Calculated properties

We ran DFT-PBEsol on α′-Ag3In (space group Pm-3m) and found that its formation enthalpy is -0.05 eV per atom.
When TiNi₂SiGe (space group I4mm) (1 + 1 superlattice) is calculated with MACE-MPA-0 (machine-learned potential), the formation enthalpy is -0.55 eV per atom.
We ran DFT (r2SCAN) on LaPtAuZn₂ (space group P4/nmm) and found that its formation enthalpy is -0.76 eV per atom.
When Ti₂Ta₂NbWCo₂ (space group P4̄m2) (2 + 2 superlattice) is calculated with r2SCAN+rVV10, the formation enthalpy is -0.05 eV per atom.